Simulation summary

| formula | system | functional | remark | E_seg^FS, substitutional solute from bulk CuAl2 to the CuAl2 fracture surface (negative = bound) [eV] |
|---|---|---|---|---|
| Co substituting for Al at the coincidence interface of Al-terminated θ-CuAl2(001) with Ta-terminated WC-type TaN(0001) | one solute atom per 1.08 nm², matched at 3:15 surface cells, rotated by 15°, TaN strained by 0.1% and -3.7% | r2SCAN meta-GGA | not checked against measurements; an idealized interface, with no sites tried inside the TaN; a lower, rearranged form isn't counted; the host has moments that may be an artifact; the conductor would break within itself first; the fracture surfaces are metastable | -1.96 |